Simulation summary

We ran rMS-RPBEl on Cs₂Rb₂Na₈As₃P (Fmm2) (remark: doubtful: it includes the strain energy of another functional's geometry) and found that its energy of mixing from CsRbNa4As2 and CsRbNa4P2 in the Pmm2 structure is 0.101 meV/atom.